Computed values

Compound  System  Method  Remark  Result
surface reaction H2* + F* → HF* + H* on the Ir(211) surface  -  harmonic transition-state theory on RPBE//rev-vdW-DF2  the program warned about an electronic state; the path may rise further; only an estimate, as no saddle converged  log10 of the site-normalized forward rate constant in s⁻¹ at unit coverages, 200 °C 9.6; log10 of the site-normalized forward rate constant in s⁻¹ at unit coverages, 300 °C 9.8; log10 of the site-normalized forward rate constant in s⁻¹ at unit coverages, 400 °C 10.0; common logarithm of the rate constant of the back reaction in s⁻¹ per site, at 300 °C and unit coverages 7.0
the reaction Si2* → 2 Si* on Mo(321)  -  harmonic transition-state theory on rev-vdW-DF2  this method missed its lab check on barriers; an adsorbate's atoms are at most weakly bonded to each other  decadic logarithm of the forward rate coefficient in s⁻¹ at 200 °C 9.0; decadic logarithm of the forward rate coefficient in s⁻¹ at 300 °C 9.6; decadic logarithm of the forward rate coefficient in s⁻¹ at 400 °C 10.1
dissociation of adsorbed RhO(acac) into adsorbed RhO and adsorbed acetylacetonate on the (111) surface of Rh  acac: acetylacetonate  harmonic transition-state theory on r2SCAN+rVV10//rev-vdW-DF2  the same calculation in rev-vdW-DF2 missed its lab check on barriers; DFT didn't follow the whole path; the slab's lower magnetic state isn't used  decadic logarithm of the forward rate coefficient in s⁻¹ at 200 °C 0.1; decadic logarithm of the forward rate coefficient in s⁻¹ at 300 °C 2.5; decadic logarithm of the forward rate coefficient in s⁻¹ at 400 °C 4.1; common logarithm of the rate constant of the back reaction in s⁻¹ per site, at 300 °C and unit coverages 8.8
SiCl3OH* dissociation to SiCl3* + OH* over the Ru/Si-terminated CsCl-type RuSi(110) slab  -  harmonic transition-state theory on rev-vdW-DF2  this method missed its lab check on barriers; DFT didn't follow the whole path  decadic logarithm of the forward rate coefficient in s⁻¹ at 200 °C 4.7; decadic logarithm of the forward rate coefficient in s⁻¹ at 300 °C 6.0; decadic logarithm of the forward rate coefficient in s⁻¹ at 400 °C 7.0; common logarithm of the rate constant of the back reaction in s⁻¹ per site, at 300 °C and unit coverages 2.1; log10 of the reactive sticking coefficient at 300 °C -6.5
the reaction CH3NHCHCH2* → CH3NHCCH2* + H* on Co/Si-terminated CoSi(100)  -  harmonic transition-state theory on rev-vdW-DF2  this method missed its lab check on barriers  decadic logarithm of the forward rate coefficient in s⁻¹ at 200 °C 6.0; decadic logarithm of the forward rate coefficient in s⁻¹ at 300 °C 7.4; decadic logarithm of the forward rate coefficient in s⁻¹ at 400 °C 8.4; common logarithm of the rate constant of the back reaction in s⁻¹ per site, at 300 °C and unit coverages 9.9; log10 of the reactive sticking coefficient at 300 °C 0.0
the reaction H2* + F* → HF* + H* on Si-terminated C49-TiSi2(021) (axes a < c < b)  -  harmonic transition-state theory on RPBE//rev-vdW-DF2  -  log10 of the site-normalized forward rate constant in s⁻¹ at unit coverages, 200 °C -4.8; log10 of the site-normalized forward rate constant in s⁻¹ at unit coverages, 300 °C -2.3; log10 of the site-normalized forward rate constant in s⁻¹ at unit coverages, 400 °C -0.6; common logarithm of the rate constant of the back reaction in s⁻¹ per site, at 300 °C and unit coverages 6.1
the reaction Ir(CH2CHCH2)* + H* → Ir* + CH3CHCH2* on Si-terminated IrSi(011) (axes b < a < c)  -  harmonic transition-state theory on r2SCAN+rVV10//rev-vdW-DF2  the same calculation in rev-vdW-DF2 missed its lab check on barriers; the saddle is only one stage's, and another may be higher; the barrier may be far too high, as the path may not begin at the reactant's lowest pose; DFT didn't follow the whole path  log10 of the site-normalized forward rate constant in s⁻¹ at unit coverages, 200 °C -10.0; log10 of the site-normalized forward rate constant in s⁻¹ at unit coverages, 300 °C -5.9; log10 of the site-normalized forward rate constant in s⁻¹ at unit coverages, 400 °C -3.1; common logarithm of the rate constant of the back reaction in s⁻¹ per site, at 300 °C and unit coverages 5.1
surface reaction BH3* + F* ⟶ BH2* + HF* on the Ru(0001) slab  -  harmonic transition-state theory on optB88-vdW//rev-vdW-DF2  the same calculation in rev-vdW-DF2 missed its lab check on barriers  log10 of the site-normalized forward rate constant in s⁻¹ at unit coverages, 200 °C 2.0; log10 of the site-normalized forward rate constant in s⁻¹ at unit coverages, 300 °C 3.9; log10 of the site-normalized forward rate constant in s⁻¹ at unit coverages, 400 °C 5.3; common logarithm of the rate constant of the back reaction in s⁻¹ per site, at 300 °C and unit coverages 10.3
decomposition of adsorbed Mo((CH3)3CNH)(NH3) to adsorbed Mo(NH3) and (CH3)3CNH on the (001) surface of β-Mo2N terminated by molybdenum and nitrogen  -  harmonic transition-state theory on RPBE//rev-vdW-DF2  -  decadic logarithm of the forward rate coefficient in s⁻¹ at 200 °C 5.8; decadic logarithm of the forward rate coefficient in s⁻¹ at 300 °C 7.2; decadic logarithm of the forward rate coefficient in s⁻¹ at 400 °C 8.1; common logarithm of the rate constant of the back reaction in s⁻¹ per site, at 300 °C and unit coverages 10.4
elementary step CH3CH2CH* → CH3CH2C* + H* on the N-terminated (10-11) surface of ε-phase TaN  -  harmonic transition-state theory on rev-vdW-DF2  this method missed its lab check on barriers  decadic logarithm of the forward rate coefficient in s⁻¹ at 200 °C 9.7; decadic logarithm of the forward rate coefficient in s⁻¹ at 300 °C 10.2; decadic logarithm of the forward rate coefficient in s⁻¹ at 400 °C 10.5; common logarithm of the rate constant of the back reaction in s⁻¹ per site, at 300 °C and unit coverages 3.5
the reaction AlI* → Al* + I* on Al-terminated Al3Ti(110)  -  harmonic transition-state theory on rev-vdW-DF2  this method missed its lab check on barriers  decadic logarithm of the forward rate coefficient in s⁻¹ at 200 °C 6.9; decadic logarithm of the forward rate coefficient in s⁻¹ at 300 °C 7.9; decadic logarithm of the forward rate coefficient in s⁻¹ at 400 °C 8.6; common logarithm of the rate constant of the back reaction in s⁻¹ per site, at 300 °C and unit coverages 9.0; log10 of the reactive sticking coefficient at 300 °C 0.0
AlCl3I(ads) → AlCl2I(ads) + Cl(ads) on Al-terminated Al3Ta(110)  -  harmonic transition-state theory on rev-vdW-DF2  this method missed its lab check on barriers  decadic logarithm of the forward rate coefficient in s⁻¹ at 200 °C 5.4; decadic logarithm of the forward rate coefficient in s⁻¹ at 300 °C 6.7; decadic logarithm of the forward rate coefficient in s⁻¹ at 400 °C 7.6; common logarithm of the rate constant of the back reaction in s⁻¹ per site, at 300 °C and unit coverages -0.6
CH3NH* → CH3* + NH* step on the Si-terminated PtSi(011) surface, indexed with b < a < c  -  harmonic transition-state theory on r2SCAN+rVV10//rev-vdW-DF2  the same calculation in rev-vdW-DF2 missed its lab check on barriers  decadic logarithm of the forward rate coefficient in s⁻¹ at 200 °C -17.0; decadic logarithm of the forward rate coefficient in s⁻¹ at 300 °C -11.8; decadic logarithm of the forward rate coefficient in s⁻¹ at 400 °C -8.1
CH2CN(ads) → CHCN(ads) + H(ads) on Si-terminated NiSi2(111)  -  harmonic transition-state theory on RPBE//rev-vdW-DF2  -  decadic logarithm of the forward rate coefficient in s⁻¹ at 200 °C 0.0; decadic logarithm of the forward rate coefficient in s⁻¹ at 300 °C 2.2; decadic logarithm of the forward rate coefficient in s⁻¹ at 400 °C 3.8; common logarithm of the rate constant of the back reaction in s⁻¹ per site, at 300 °C and unit coverages 4.8
reaction Al(iPr-amd)I2* → Al(iPr-amd)I* + I* on Al/Co-terminated CoAl(110)  iPr-amd: N,N'-diisopropylacetamidinate  harmonic transition-state theory on optB88-vdW//rev-vdW-DF2  the same calculation in rev-vdW-DF2 missed its lab check on barriers; an adsorbate has partly split; the program warned about an electronic state  decadic logarithm of the forward rate coefficient in s⁻¹ at 200 °C 11.1; decadic logarithm of the forward rate coefficient in s⁻¹ at 300 °C 11.4; decadic logarithm of the forward rate coefficient in s⁻¹ at 400 °C 11.6
the reaction SiH2N(C(CH3)(NCH3))(CH3)* → SiHN(C(CH3)(NCH3))(CH3)* + H* on Si-terminated MnP-type RhSi(011) (axes b < a < c)  -  harmonic transition-state theory on r2SCAN+rVV10//rev-vdW-DF2  the same calculation in rev-vdW-DF2 missed its lab check on barriers  decadic logarithm of the forward rate coefficient in s⁻¹ at 200 °C 9.6; decadic logarithm of the forward rate coefficient in s⁻¹ at 300 °C 10.3; decadic logarithm of the forward rate coefficient in s⁻¹ at 400 °C 10.7; common logarithm of the rate constant of the back reaction in s⁻¹ per site, at 300 °C and unit coverages 9.1
the reaction Rh(cyclo[CCHCHCHCH])* → Rh* + cyclo[CCHCHCHCH]* on Al/Rh-terminated RhAl(110)  -  harmonic transition-state theory on optB88-vdW//rev-vdW-DF2  the same calculation in rev-vdW-DF2 missed its lab check on barriers; the saddle has no imaginary mode on a rigid slab  decadic logarithm of the forward rate coefficient in s⁻¹ at 200 °C 6.8; decadic logarithm of the forward rate coefficient in s⁻¹ at 300 °C 7.9; decadic logarithm of the forward rate coefficient in s⁻¹ at 400 °C 8.7; common logarithm of the rate constant of the back reaction in s⁻¹ per site, at 300 °C and unit coverages 11.6
(CH3)3CN(ads) → CH3C(CH2)(CH3)N(ads) + H(ads) on Si-terminated TaSi2(10-12)  -  harmonic transition-state theory on optB88-vdW//rev-vdW-DF2  the same calculation in rev-vdW-DF2 missed its lab check on barriers; the surface itself rearranges  decadic logarithm of the forward rate coefficient in s⁻¹ at 200 °C -3.7; decadic logarithm of the forward rate coefficient in s⁻¹ at 300 °C -0.9; decadic logarithm of the forward rate coefficient in s⁻¹ at 400 °C 1.1; common logarithm of the rate constant of the back reaction in s⁻¹ per site, at 300 °C and unit coverages -3.7
reaction dmap* → CH3N(CH3)CH2CH(CH2)O* + H* on Al-terminated θ-CuAl2(001)  dmap: 1-dimethylamino-2-propoxide  harmonic transition-state theory on rev-vdW-DF2  this method missed its lab check on barriers  decadic logarithm of the forward rate coefficient in s⁻¹ at 200 °C -2.4; decadic logarithm of the forward rate coefficient in s⁻¹ at 300 °C 0.3; decadic logarithm of the forward rate coefficient in s⁻¹ at 400 °C 2.2
hydrogen transfer from adsorbed SiHI to the Si-terminated (10-11) surface of hexagonal MoSi2 to form adsorbed SiI  -  harmonic transition-state theory on optB88-vdW//rev-vdW-DF2  the same calculation in rev-vdW-DF2 missed its lab check on barriers; the surface itself rearranges; no saddle was found on the path  decadic logarithm of the forward rate coefficient in s⁻¹ at 200 °C 11.0; decadic logarithm of the forward rate coefficient in s⁻¹ at 300 °C 11.4; decadic logarithm of the forward rate coefficient in s⁻¹ at 400 °C 11.8
CCHC* → CCC* + H* on Si-terminated TiSi(210) (b < c < a)  -  harmonic transition-state theory on optB88-vdW//rev-vdW-DF2  the same calculation in rev-vdW-DF2 missed its lab check on barriers  decadic logarithm of the forward rate coefficient in s⁻¹ at 200 °C -2.5; decadic logarithm of the forward rate coefficient in s⁻¹ at 300 °C 0.2; decadic logarithm of the forward rate coefficient in s⁻¹ at 400 °C 2.2; common logarithm of the rate constant of the back reaction in s⁻¹ per site, at 300 °C and unit coverages 3.8
the reaction CH3CCH3* → CH3CCH2* + H* on Al-terminated γ-TiAl(110)  -  harmonic transition-state theory on optB88-vdW//rev-vdW-DF2  the same calculation in rev-vdW-DF2 missed its lab check on barriers  decadic logarithm of the forward rate coefficient in s⁻¹ at 200 °C 3.8; decadic logarithm of the forward rate coefficient in s⁻¹ at 300 °C 5.4; decadic logarithm of the forward rate coefficient in s⁻¹ at 400 °C 6.6; common logarithm of the rate constant of the back reaction in s⁻¹ per site, at 300 °C and unit coverages 1.0
elementary step WF6(ads) + H(ads) → WF5(ads) + HF(ads) on tetragonal WSi2(112) with Si termination  -  harmonic transition-state theory on RPBE//rev-vdW-DF2  only an estimate, as no saddle converged; further bonds break past the saddle  log10 of the site-normalized forward rate constant in s⁻¹ at unit coverages, 200 °C -8.4; log10 of the site-normalized forward rate constant in s⁻¹ at unit coverages, 300 °C -4.9; log10 of the site-normalized forward rate constant in s⁻¹ at unit coverages, 400 °C -2.5; common logarithm of the rate constant of the back reaction in s⁻¹ per site, at 300 °C and unit coverages 2.9
the reaction Ir(CH3CH(CH2)CH3)F5* → IrF5* + CH3CH(CH2)CH3* on Al/Ir-terminated IrAl(110)  -  harmonic transition-state theory on RPBE//rev-vdW-DF2  a bond is so stretched that an adsorbate may be little more than its pieces; the barrier may be far too high, as the path may not begin at the reactant's lowest pose; only an estimate, as no saddle converged  decadic logarithm of the forward rate coefficient in s⁻¹ at 200 °C 5.1; decadic logarithm of the forward rate coefficient in s⁻¹ at 300 °C 6.4; decadic logarithm of the forward rate coefficient in s⁻¹ at 400 °C 7.3